Computed values

Task: estimate the r²SCAN+rVV10 result for the ligand transfer F* + HCOOH → HCOO* + HF, which hands HCOO to a top In atom (originally bonded to 6 F) on (01-12) surface of InF3 (1.17 nm² cell) (remark: the product has a lower form).
Answer: length of the new O-In bond in the product 2.11 Å